Calculated properties

Task: estimate the r2SCAN+rVV10 result for the reaction SiH4(g) → SiH3* + H* (dissociative adsorption) at two bonded surface atoms (bare Ge and bare Ge) on Ge(110) with H termination away from the reaction site (slab model with a 1.36 nm² lateral cell).
Answer: formed Si-Ge bond length in the final state (FS) 2.39 Å and formed H-Ge bond length in the final state (FS) 1.54 Å

Task: estimate the r2SCAN+rVV10 result for the reaction SiHCl3(g) → SiCl3* + H* (dissociative adsorption) at neighbouring atoms of two dimers in one row (bare Ge and bare Ge) on clean Si(001)-2×1 (2.36 nm² cell) (remark: a state with two lone dangling bonds may have a lower, spin-polarized form).
Answer: formed Si-Ge bond length in the final state (FS) 2.36 Å and formed H-Ge bond length in the final state (FS) 1.53 Å